With HISS, we obtain for V_O defect in the interface region of a-Al2O3 on a-In3GaZn2O8 (3.3 Å into the amorphous Al2O3 from interface 1, at a site bonded to 4 Al) (remark: one site in one model; shallow levels aren't counted; a lower structure may be missing) a q for E_VBM ≤ E_F ≤ E_CBM in a-In3GaZn2O8 of 2 e. With TASK, we obtain for V_O defect in the interface region of a-HfO2 on a-In3GaZn2O8 (0.0 Å into the amorphous HfO2 from interface 2) (remark: one site in one model; shallow levels aren't counted; includes a wider rearrangement of the stack; a lower structure may be missing) a q for E_VBM ≤ E_F ≤ E_CBM in a-In3GaZn2O8 of 2 e.